Computed values

When a metal with a share of the trapped electrons at an O vacancy holding one H (charge -1; with two electrons trapped on metals) in low-density non-crystalline InGaZnO$_4$ (mass density 5.24 g/cm³) is calculated with LAK on r2SCAN geometries (remark: such values missed their lab check, which had only other elements; a learned potential made the glass; some sites may ionize in a larger cell; some sites include a lasting rearrangement of the glass; most sites are probably less stable than at charge +1), the mean magnitude of the ¹¹⁵In quadrupolar coupling constant C_Q over 23 sites where that atom is In is 292 MHz, the magnitude of the ¹¹⁵In NQCC C_Q, lowest of 23 In-occupied sites is 138 MHz, the largest absolute ¹¹⁵In quadrupole coupling constant C_Q among 23 sites where the atom is In is 438 MHz, the ¹¹⁵In C_Q magnitude std. dev. (1σ, 23 In sites) is 81 MHz, the average absolute ¹¹⁵In quadrupole coupling constant C_Q for the 12 sites where In is bonded to 3 O is 307 MHz and the average absolute ¹¹⁵In quadrupole coupling constant C_Q for the 9 sites where In is bonded to 4 O is 284 MHz.